First-principles data

crystal  system  functional  remark  result
the gas-phase reaction VBr4 + NH3 → VBr3(NH2) + HBr  -  CCSD(T)//PBE0-D3(BJ)  not checked against measurements  298 K reaction enthalpy 30.9 kJ mol⁻¹
gas-phase ligand exchange Ru(C2H5)Cp(CO)2 + SiH3N(CH3)2 → Ru(N(CH3)2)Cp(CO)2 + SiH3CH2CH3  -  PW6B95-D3(BJ)//ωB97X-D3(BJ)  not checked against measurements  ΔH<sub>r</sub>(T = 298 K) 69.3 kJ mol⁻¹
gas-phase reaction RuCp2 → RuCp + Cp  -  PBE0-D3(BJ)  not checked against measurements  ΔH<sub>r</sub>(T = 298 K) 576.0 kJ mol⁻¹; ΔS at 298 K and 1 bar 241 J/(mol K)
gas-phase reaction Ir(MeCp)(CO)2 + H2 → IrH(CO)2 + MeCpH  -  r²SCAN-D4//PBE0-D3(BJ)  not checked against measurements  298 K reaction enthalpy 201.2 kJ mol⁻¹
gas-phase reaction Ru(CH2CHCH2)2(cod) → Ru(CH2CHCH2)2 + cod  cod: 1,5-cyclooctadiene  optB88-vdW//PBE0-D3(BJ)  not checked against measurements; a ground state's spin is unsure  ΔH<sub>r</sub>(T = 298 K) 235.9 kJ mol⁻¹
gas-phase reaction VOCl3 + H2O → VOCl2(OH) + HCl  -  r²SCAN-D4//PBE0-D3(BJ)  not checked against measurements  298 K reaction enthalpy 3.6 kJ mol⁻¹
gas-phase reaction N(CH3)3 → N(CH3)2 + CH3  -  optB88-vdW//PBE0-D3(BJ)  -  ΔH<sub>r</sub>(T = 298 K) 313.3 kJ mol⁻¹